[r2SCAN meta-GGA] LuPa₂O₆ in Immm, no. 71: unscreened plasma frequency = 1.34 eV, r.m.s. Fermi speed = 1.67 ×10⁵ m/s, product of resistivity and mean free path = 47.0 ×10⁻¹⁶ Ω m², minimum plasma energy ħω_p = 0.90 eV, max. plasma freq. = 1.84 eV, resistivity scaling figure of merit ρλ for the best axis = 25.4 ×10⁻¹⁶ Ω m²
[r2SCAN meta-GGA] Sr₄GeBi in C2/c, no. 15: unscreened plasma frequency = 1.80 eV, r.m.s. Fermi speed = 4.66 ×10⁵ m/s, product of resistivity and mean free path = 81.0 ×10⁻¹⁶ Ω m², minimum plasma energy ħω_p = 0.39 eV, max. plasma freq. = 3.05 eV, resistivity scaling figure of merit ρλ for the best axis = 30.0 ×10⁻¹⁶ Ω m²
[r2SCAN meta-GGA] AmAgZnP2 in P3m1: unscreened plasma frequency = 3.00 eV, r.m.s. Fermi speed = 3.78 ×10⁵ m/s, product of resistivity and mean free path = 21.4 ×10⁻¹⁶ Ω m², minimum plasma energy ħω_p = 2.69 eV, max. plasma freq. = 3.15 eV, resistivity scaling figure of merit ρλ for the best axis = 20.0 ×10⁻¹⁶ Ω m²
[r2SCAN meta-GGA] Ta₂VIr in Fm-3m, no. 225: unscreened plasma frequency = 2.73 eV, r.m.s. Fermi speed = 4.42 ×10⁵ m/s, product of resistivity and mean free path = 32.1 ×10⁻¹⁶ Ω m²
[r2SCAN meta-GGA] CaPtZn₂ in Cmcm, no. 63: unscreened plasma frequency = 4.81 eV, r.m.s. Fermi speed = 5.84 ×10⁵ m/s, product of resistivity and mean free path = 14.3 ×10⁻¹⁶ Ω m², minimum plasma energy ħω_p = 3.29 eV, max. plasma freq. = 5.84 eV, resistivity scaling figure of merit ρλ for the best axis = 11.0 ×10⁻¹⁶ Ω m²
[r²SCAN+rVV10] Sr₂IrP in Amm2, no. 38: unscreened plasma frequency = 2.01 eV, r.m.s. Fermi speed = 3.84 ×10⁵ m/s, product of resistivity and mean free path = 50.5 ×10⁻¹⁶ Ω m², minimum plasma energy ħω_p = 1.02 eV, max. plasma freq. = 3.14 eV, resistivity scaling figure of merit ρλ for the best axis = 22.1 ×10⁻¹⁶ Ω m²
[r2SCAN meta-GGA] Li₂MgIr in P-43m, no. 215: unscreened plasma frequency = 5.32 eV, r.m.s. Fermi speed = 7.06 ×10⁵ m/s, product of resistivity and mean free path = 13.0 ×10⁻¹⁶ Ω m²
[r2SCAN meta-GGA] Cu₆ZnGa₂ in C2/m, no. 12: unscreened plasma frequency = 8.56 eV, r.m.s. Fermi speed = 11.6 ×10⁵ m/s, product of resistivity and mean free path = 7.94 ×10⁻¹⁶ Ω m², minimum plasma energy ħω_p = 8.29 eV, max. plasma freq. = 8.97 eV, resistivity scaling figure of merit ρλ for the best axis = 7.26 ×10⁻¹⁶ Ω m²
[r²SCAN+rVV10] CaGeBi in Cmcm: unscreened plasma frequency = 3.96 eV, r.m.s. Fermi speed = 6.63 ×10⁵ m/s, product of resistivity and mean free path = 22.4 ×10⁻¹⁶ Ω m², minimum plasma energy ħω_p = 3.33 eV, max. plasma freq. = 4.58 eV, resistivity scaling figure of merit ρλ for the best axis = 16.6 ×10⁻¹⁶ Ω m²
[r2SCAN meta-GGA] PbCr₅S₈ in C2/m, no. 12: unscreened plasma frequency = 1.61 eV, r.m.s. Fermi speed = 2.72 ×10⁵ m/s, product of resistivity and mean free path = 89.2 ×10⁻¹⁶ Ω m², minimum plasma energy ħω_p = 0.36 eV, max. plasma freq. = 2.70 eV, resistivity scaling figure of merit ρλ for the best axis = 41.5 ×10⁻¹⁶ Ω m²
[r2SCAN meta-GGA] ScCoIn₅ in P4/mmm, no. 123: unscreened plasma frequency = 4.31 eV, r.m.s. Fermi speed = 6.49 ×10⁵ m/s, product of resistivity and mean free path = 17.9 ×10⁻¹⁶ Ω m², minimum plasma energy ħω_p = 3.47 eV, max. plasma freq. = 4.68 eV, resistivity scaling figure of merit ρλ for the best axis = 15.5 ×10⁻¹⁶ Ω m²
[r2SCAN meta-GGA] Ta₃Nb₂W in P2₁/m, no. 11: unscreened plasma frequency = 6.87 eV, r.m.s. Fermi speed = 5.37 ×10⁵ m/s, product of resistivity and mean free path = 5.91 ×10⁻¹⁶ Ω m², minimum plasma energy ħω_p = 5.41 eV, max. plasma freq. = 7.71 eV, resistivity scaling figure of merit ρλ for the best axis = 4.52 ×10⁻¹⁶ Ω m²
[r2SCAN meta-GGA] La₂Ir in P4₂/mnm, no. 136: unscreened plasma frequency = 2.84 eV, r.m.s. Fermi speed = 3.72 ×10⁵ m/s, product of resistivity and mean free path = 24.0 ×10⁻¹⁶ Ω m², minimum plasma energy ħω_p = 2.54 eV, max. plasma freq. = 2.98 eV, resistivity scaling figure of merit ρλ for the best axis = 22.4 ×10⁻¹⁶ Ω m²
[r2SCAN meta-GGA] Sr₂MgAg₃ in Cm, no. 8: unscreened plasma frequency = 4.48 eV, r.m.s. Fermi speed = 6.52 ×10⁵ m/s, product of resistivity and mean free path = 16.7 ×10⁻¹⁶ Ω m², minimum plasma energy ħω_p = 3.84 eV, max. plasma freq. = 5.16 eV, resistivity scaling figure of merit ρλ for the best axis = 13.1 ×10⁻¹⁶ Ω m²
[r²SCAN+rVV10] rock-salt ScSb in Fm-3m: unscreened plasma frequency = 2.72 eV, r.m.s. Fermi speed = 7.06 ×10⁵ m/s, product of resistivity and mean free path = 47.6 ×10⁻¹⁶ Ω m²
[r2SCAN meta-GGA] Co₄Si in P-1, no. 2: unscreened plasma frequency = 4.36 eV, r.m.s. Fermi speed = 3.31 ×10⁵ m/s, product of resistivity and mean free path = 13.2 ×10⁻¹⁶ Ω m², minimum plasma energy ħω_p = 4.23 eV, max. plasma freq. = 4.59 eV, resistivity scaling figure of merit ρλ for the best axis = 11.6 ×10⁻¹⁶ Ω m²
[r2SCAN meta-GGA] Ba2Au4In2Al in I4/mmm: unscreened plasma frequency = 5.09 eV, r.m.s. Fermi speed = 8.01 ×10⁵ m/s, product of resistivity and mean free path = 16.1 ×10⁻¹⁶ Ω m², minimum plasma energy ħω_p = 5.03 eV, max. plasma freq. = 5.22 eV, resistivity scaling figure of merit ρλ for the best axis = 15.0 ×10⁻¹⁶ Ω m²
[r²SCAN+U] MnWO₄ in I-4m2, no. 119: unscreened plasma frequency = 0.48 eV, r.m.s. Fermi speed = 1.81 ×10⁵ m/s, product of resistivity and mean free path = 461 ×10⁻¹⁶ Ω m², minimum plasma energy ħω_p = 0.22 eV, max. plasma freq. = 0.56 eV, resistivity scaling figure of merit ρλ for the best axis = 356 ×10⁻¹⁶ Ω m²
[r2SCAN meta-GGA] Zn₅Bi in P6/mmm, no. 191: unscreened plasma frequency = 8.11 eV, r.m.s. Fermi speed = 11.9 ×10⁵ m/s, product of resistivity and mean free path = 9.44 ×10⁻¹⁶ Ω m², minimum plasma energy ħω_p = 7.39 eV, max. plasma freq. = 8.45 eV, resistivity scaling figure of merit ρλ for the best axis = 8.73 ×10⁻¹⁶ Ω m²
[r2SCAN meta-GGA] ZrTa2Mo in Immm: unscreened plasma frequency = 5.74 eV, r.m.s. Fermi speed = 4.92 ×10⁵ m/s, product of resistivity and mean free path = 7.68 ×10⁻¹⁶ Ω m², minimum plasma energy ħω_p = 4.99 eV, max. plasma freq. = 6.78 eV, resistivity scaling figure of merit ρλ for the best axis = 5.35 ×10⁻¹⁶ Ω m²
[r2SCAN meta-GGA] BaMg3Zn2 in C2/m: unscreened plasma frequency = 3.95 eV, r.m.s. Fermi speed = 5.05 ×10⁵ m/s, product of resistivity and mean free path = 17.8 ×10⁻¹⁶ Ω m², minimum plasma energy ħω_p = 2.58 eV, max. plasma freq. = 4.84 eV, resistivity scaling figure of merit ρλ for the best axis = 12.0 ×10⁻¹⁶ Ω m²
[r2SCAN meta-GGA] Pr₂Ni₇P₄ in Pmn2₁, no. 31: unscreened plasma frequency = 1.94 eV, r.m.s. Fermi speed = 1.98 ×10⁵ m/s, product of resistivity and mean free path = 28.2 ×10⁻¹⁶ Ω m², minimum plasma energy ħω_p = 1.37 eV, max. plasma freq. = 2.36 eV, resistivity scaling figure of merit ρλ for the best axis = 19.1 ×10⁻¹⁶ Ω m²
[r²SCAN+rVV10] SrIn₂Bi₂ in Cmcm, no. 63: unscreened plasma frequency = 4.66 eV, r.m.s. Fermi speed = 8.06 ×10⁵ m/s, product of resistivity and mean free path = 20.8 ×10⁻¹⁶ Ω m², minimum plasma energy ħω_p = 1.54 eV, max. plasma freq. = 5.69 eV, resistivity scaling figure of merit ρλ for the best axis = 13.9 ×10⁻¹⁶ Ω m²
[r2SCAN meta-GGA] Au₄Zn₃Ga in I4/mmm, no. 139: unscreened plasma frequency = 8.08 eV, r.m.s. Fermi speed = 13.4 ×10⁵ m/s, product of resistivity and mean free path = 10.4 ×10⁻¹⁶ Ω m², minimum plasma energy ħω_p = 7.02 eV, max. plasma freq. = 8.56 eV, resistivity scaling figure of merit ρλ for the best axis = 9.57 ×10⁻¹⁶ Ω m²
[r2SCAN meta-GGA] NbW₂Fe₉ in R-3m, no. 166: unscreened plasma frequency = 2.82 eV, r.m.s. Fermi speed = 2.06 ×10⁵ m/s, product of resistivity and mean free path = 14.7 ×10⁻¹⁶ Ω m², minimum plasma energy ħω_p = 2.76 eV, max. plasma freq. = 2.85 eV, resistivity scaling figure of merit ρλ for the best axis = 14.6 ×10⁻¹⁶ Ω m²
[r2SCAN meta-GGA] Zr2Rh3Cd in P-3m1: unscreened plasma frequency = 4.16 eV, r.m.s. Fermi speed = 3.87 ×10⁵ m/s, product of resistivity and mean free path = 12.1 ×10⁻¹⁶ Ω m², minimum plasma energy ħω_p = 3.69 eV, max. plasma freq. = 4.38 eV, resistivity scaling figure of merit ρλ for the best axis = 11.2 ×10⁻¹⁶ Ω m²
[r2SCAN meta-GGA] La₆C₂NSe₃ in C2/m, no. 12: unscreened plasma frequency = 2.68 eV, r.m.s. Fermi speed = 5.42 ×10⁵ m/s, product of resistivity and mean free path = 37.7 ×10⁻¹⁶ Ω m², minimum plasma energy ħω_p = 2.46 eV, max. plasma freq. = 2.84 eV, resistivity scaling figure of merit ρλ for the best axis = 34.0 ×10⁻¹⁶ Ω m²
[r2SCAN meta-GGA] Sr₂Fe₄CP₃ in Amm2, no. 38: unscreened plasma frequency = 1.57 eV, r.m.s. Fermi speed = 2.25 ×10⁵ m/s, product of resistivity and mean free path = 47.3 ×10⁻¹⁶ Ω m², minimum plasma energy ħω_p = 0.98 eV, max. plasma freq. = 2.12 eV, resistivity scaling figure of merit ρλ for the best axis = 27.0 ×10⁻¹⁶ Ω m²
[r2SCAN meta-GGA] WPd₄Pt in P2/m, no. 10: unscreened plasma frequency = 4.98 eV, r.m.s. Fermi speed = 4.43 ×10⁵ m/s, product of resistivity and mean free path = 9.67 ×10⁻¹⁶ Ω m², minimum plasma energy ħω_p = 3.12 eV, max. plasma freq. = 6.29 eV, resistivity scaling figure of merit ρλ for the best axis = 6.25 ×10⁻¹⁶ Ω m²
[r2SCAN meta-GGA] Mg₃Pd₂ in R-3, no. 148: unscreened plasma frequency = 5.43 eV, r.m.s. Fermi speed = 7.71 ×10⁵ m/s, product of resistivity and mean free path = 13.7 ×10⁻¹⁶ Ω m², minimum plasma energy ħω_p = 5.20 eV, max. plasma freq. = 5.85 eV, resistivity scaling figure of merit ρλ for the best axis = 12.4 ×10⁻¹⁶ Ω m²
[r2SCAN meta-GGA] Pd₉Cu₂Sb in P4/mmm, no. 123: unscreened plasma frequency = 3.14 eV, r.m.s. Fermi speed = 2.70 ×10⁵ m/s, product of resistivity and mean free path = 16.7 ×10⁻¹⁶ Ω m², minimum plasma energy ħω_p = 2.92 eV, max. plasma freq. = 3.25 eV, resistivity scaling figure of merit ρλ for the best axis = 16.2 ×10⁻¹⁶ Ω m²
[r2SCAN meta-GGA] polarite (PdBi): unscreened plasma frequency = 4.94 eV, r.m.s. Fermi speed = 7.11 ×10⁵ m/s, product of resistivity and mean free path = 15.0 ×10⁻¹⁶ Ω m², minimum plasma energy ħω_p = 4.86 eV, max. plasma freq. = 5.03 eV, resistivity scaling figure of merit ρλ for the best axis = 14.6 ×10⁻¹⁶ Ω m²